Q: What does r2SCAN give for BP [R-3m] (temperature: 600 K)?
A: The phonon thermal conductivity along the a axis is 150 W m⁻¹ K⁻¹, the κ$_{L}$ along b is 150 W m⁻¹ K⁻¹ and the κ$_{L}$ along c is 120 W m⁻¹ K⁻¹.

Experimentally, SnZnP2 (I-42d) has a formation enthalpy of -86.6 kJ/mol.
Q: What does r2SCAN give for SnZnP$_{2}$ [P-4m2]?
A: The heat of formation is -0.3 eV per atom.

Q: What does r2SCAN give for SnCa$_{3}$H$_{2}$ [Cmcm]?
A: The E above hull is 0.0 meV atom⁻¹, the cohesive energy of the solid is 3.11 eV per atom, the density is 3.04 g/cm^3 and the formation energy E$_{f}$ calculated with spin–orbit coupling (SOC) is -0.749 eV per atom.

Task: estimate the r2SCAN result for Cr$_{3}$GaZn$_{2}$Se$_{8}$ [R-3m].
Answer: 298 K rms displacement ⟨u_c²⟩^(1/2) of selenium atoms 0.083 Å and r.m.s. amplitude of thermal vibration of Se transverse to the c-axis at T = 298 K 0.083 Å

Task: estimate the r2SCAN result for CeBaN$_{2}$ [P6$_{3}$/mmc] (temperature: 300 K).
Answer: lattice thermal conductivity (k$_{L}$) 3.0 W m⁻¹ K⁻¹, phonon thermal conductivity of the isotopically pure crystal 3.0 W m⁻¹ K⁻¹, lattice thermal conductivity at a grain size of 100 nm 2.5 W m⁻¹ K⁻¹, lattice thermal diffusivity α$_{L}$ 1.5 mm²/s, C$_{V}$ 2.04 MJ/(m³ K) and heat-capacity-weighted mean anharmonic linewidth relative to frequency (%) 5.5

Task: estimate the r2SCAN+rVV10 result for Al$_{2}$Ca$_{2}$Se$_{5}$ [P-3m1] (temperature: 600 K).
Answer: median group velocity of heat-carrying phonons along the direction of lowest thermal conductivity 1.4 km/s and median relaxation time τ of the heat carriers in the most thermally resistive direction 32 ps

Task: estimate the r2SCAN result for Li3NbO4 [Pmn21] (at 300 K).
Answer: lattice thermal conductivity (k$_{L}$) 13 W m⁻¹ K⁻¹, phonon thermal conductivity of the isotopically pure crystal 13 W m⁻¹ K⁻¹, lattice thermal conductivity at a grain size of 100 nm 8.0 W m⁻¹ K⁻¹, lattice thermal diffusivity α$_{L}$ 4.7 mm²/s, C$_{V}$ 2.69 MJ/(m³ K) and heat-capacity-weighted mean anharmonic linewidth relative to frequency (%) 1.5

Q: What does r2SCAN give for orthorhombic KClO$_{4}$?
A: The upper limit of the phonon spectrum is 1204 cm⁻¹, the highest LO phonon frequency at Γ is 1204 cm⁻¹, the average phonon frequency is 445 cm⁻¹, the Debye temperature θ$_{D}$ from the average phonon frequency is 853 K, the largest frequency gap in the phonon band structure is 312 cm⁻¹ and the energy of zero-point lattice vibrations is 82.7 meV atom⁻¹.

Q: What does r2SCAN with spin–orbit coupling give for CB electrons in PdAg$_{2}$F$_{6}$ [P4$_{2}$/mnm] (remark: The undoped crystal's own electrons and holes change the coefficient by 10 μV/K or more up to 10¹⁹ per cm³ at 900 K, and the second set's often at heavier doping and lower temperature too. Those values hang on the gap, and on giving electrons and holes the same relaxation time. r2SCAN usually makes a gap too narrow. HSE06 gives these bands a gap of 1.92 eV)?
A: The S at carrier concentration 1e+18 cm⁻³ and T = 600 K is -702 μV/K, the S at carrier concentration 1e+19 cm⁻³ and T = 600 K is -507 μV/K, the S at carrier concentration 1e+20 cm⁻³ and T = 600 K is -308 μV/K and the S at carrier concentration 1e+21 cm⁻³ and T = 600 K is -114 μV/K.

Experimentally, Al2NiO4 (cubic, Fd-3m) has a density of 4.45 g/cm³ (theoretical density).
Task: estimate the r2SCAN+U result for inverse spinel Al$_{2}$NiO$_{4}$ [P4$_{1}$22].
Answer: E above hull 0.0 meV atom⁻¹ and density 4.52 g/cm^3

Task: estimate the r2SCAN result for CaTiB$_{2}$O$_{6}$ [R-3] (temperature: 300 K).
Answer: 50% thermal conductivity accumulation frequency at 100 nm grain size 120 cm⁻¹ and 90% thermal conductivity accumulation frequency at 100 nm grain size 260 cm⁻¹

In experiments on MgTe (phase not stated), the zone-centre LO phonon is 292 cm⁻¹ (300 K, Raman spectroscopy).
Q: What does r2SCAN and r2SCAN+rVV10 give for NiAs-type MgTe [P6$_{3}$/mmc]?
A: The highest infrared-active longitudinal optical mode frequency is 269 cm⁻¹.